r2SCAN predicts that ZrSn(PO4)2 in #12 has a G of 37.5 GPa, a Young's modulus E of 94.2 GPa, a Poisson ratio of 0.26, a ρ_calc of 3.95 g/cm^3, a bulk modulus B of 53.2 GPa and an A_U of 1.3.

r2SCAN gives HfCo12B6 in R-3m a volume per atom of 9.5 Å³/atom.